DFT results

DFT (r2SCAN) run on Pd at the Σ5 (001) twist grain boundary in fcc Rh, 1 solute atom per 0.72 nm² (remark: not checked against measurements) finished: surface segregation energy from a substitutional site in bulk Rh, solute at its most stable site on either fracture surface (negative if bound) = -0.64 eV
DFT (r2SCAN) run on cobalt segregated at the Rh(111)∥TiN(001) coincidence interface, one solute per 1.00 nm² of interface, lattice-matched at 16:11 surface cells with a 4.3° twist, mismatch strain of 2.4% and -0.8% taken up by TiN (remark: not checked against measurements; an idealized interface, with no sites tried inside the TiN; the host has moments that may be an artifact) finished: free-surface segregation energy, solute on the TiN fracture surface, referenced to a substitutional site in bulk rhodium (negative if bound) = 2.37 eV
DFT (r2SCAN) run on Ru at the coherent interface of Rh(111) with Ru(0001), one solute per 0.75 nm² of interface, lattice-matched at 1:1 surface cells with a 0° twist, mismatch strain of -0.6% and -0.6% taken up by Ru (remark: not checked against measurements; an idealized interface, with no sites tried inside the Ru; the host has moments that may be an artifact; the conductor would break within itself first) finished: E_seg^FS (solute on the Ru fracture surface vs. substitutional in bulk Rh, negative if bound) = 1.33 eV